First-principles data

Calculations on an O atom (neighbours Ga at 1.81 Å (which has 4 O), In at 2.09 Å (6 O), In at 2.14 Å (6 O)) in a-InGaZnO4 (cooling rate 270 K/ps) (defect-free, quenched sample 6) with r2SCAN meta-GGA (remark: not checked against measurements; a learned potential made the glass) yield an initial-state O 1s core-level binding energy shift relative to the O average in the defect-free film of -0.18 eV.